near-interface carbon interstitial in SiO₂/4H-SiC(112̄0), 0.9 Å into the amorphous SiO2 from interface 1, bonded to 1 C + 2 Si at charge +2, bonded to 1 C + 2 Si at charge -2 by HSE06 (remark: one site in one model; its depth differs with its charge; this method missed its lab check) -> (+2/+1) charge transition level above the VBM of 4H-SiC 0.15 eV, energy of the 4H-SiC CBM above the +2/+1 transition level 2.98 eV, +2/+1 CTL referenced to the VBM of amorphous SiO₂ 2.54 eV, (+2/+1) charge transition level below the CBM of amorphous SiO₂ 4.93 eV